DFT-LDA run on Ta3Nb2Te4 (#8) (remark: doubtful: it includes the strain energy of another functional's geometry) finished: energy of mixing from Nb5Te4 and Ta5Te4 in the I4/m structure = 17.04 meV/atom